## slab model of the tetragonal HfO2 (101) surface (P42/nmc, free-standing, 6 cation layers), indexed on a 3.6 × 3.6 × 5.2 Å cell, bare, doped with 1 Zr for Hf per 45 Å² cell, dopants in the middle layers
LDA on r²SCAN+rVV10 geometries results
remark: not checked against measurements; the doped film is only metastable
solution energy (taking up monoclinic ZrO2 and giving off monoclinic HfO2): -0.058 eV per Zr
absolute difference in vacuum-level step between the doped and undoped films: 0.00 eV